Compound	Space group	Method	Remark	Magnetization M [Bohr magnetons per atom]
Ni6VO8	Fm-3m	r2SCAN+U	the magnetic order is undecided	0.1
HgZn2Se3	I-4m2	r2SCAN+rVV10	-	0.0
MnPd3	I4/mmm	DFT-r2SCAN	-	0.0
ZrTiIr4Zn2	P4/mmm	DFT-r2SCAN	-	0.0